First-principles data

TiTa6Nb2 [P-3m1] was studied in r2SCAN, where its density of states within about 0.2 eV of the Fermi energy equals 1.360 states/eV per atom.
Within PBEsol, Bi2O2Te [I4/mmm] is found to have a density of states within about 0.2 eV of the Fermi energy of 0.058 states/eV per atom.
Au2AgSn4 [R-3m] (at 6 GPa) was studied in LDA, where its density of states within about 0.2 eV of the Fermi energy equals 0.382 states/eV per atom.
Within r2SCAN, Al3In2N3P2 [R3m] is found to have a density of states within about 0.2 eV of the Fermi energy of 0.071 states/eV per atom.